LAK on r²SCAN geometries predicts that an O atom (bonded to 3 In and 1 Zn; 2.82 Å from the defect) at an O vacancy holding two H (charge 0; as two H on metals; the missing O was bonded to 3 In; nearest metals In at 1.9 Å, In at 2.3 Å, In at 2.4 Å, Zn at 3.2 Å and Zn at 3.3 Å) in amorphous In-Zn oxide (In:Zn = 1:1) (remark: such values missed their lab check; a learned potential made the glass; includes a lasting rearrangement of the glass) has a C_Q(¹⁷O) of 2.76 MHz.
ωB97M-V//ωB97X-D3(BJ) gives the product-side complex on the gas-phase ligand-exchange pathway from WO(C2H5)F3 + Zn(C2H5)2 to WO(C2H5)2F2 + Zn(C2H5)F (singlet state) (remark: not checked against measurements) a ΔH_298 with respect to the isolated reactants of -72.5 kJ/mol.
rev-vdW-DF2 predicts that Al(N(CH3)3) adsorbed on Al/Cu-terminated η2-CuAl(001) (axes b < c < a) (remark: this method missed its lab check) has a ΔE_form (ref. Al(s), CH4(g), NH3(g), H2(g)) of 1.68 eV.
r²SCAN+rVV10 predicts that a C atom (in C6H18N3Zr; bonded to 2 H, N and C; one of 2 alike) of the adsorbed product of the step N-Zr(NEtMe)3* + NH3 → N-Zr(NH2)(NEtMe)2* + HNEtMe (earlier: Zr(NEtMe)4 binds at N-H and loses NEtMe as HNEtMe) on β-Si3N4(0001) termination carrying 6.0 NH2 + 6.0 NH per nm² (adsorbed at a surface density of 0.67 × 10¹⁴ per cm²) (remark: the product may have lower forms) has a length of the C–H bond of 1.10 angstrom, a length of the C–N bond of 1.45 angstrom, a carbon–carbon bond length of 1.53 angstrom and a vertical distance above the highest heavy atom of the adsorbate-free surface of 2.8 angstrom.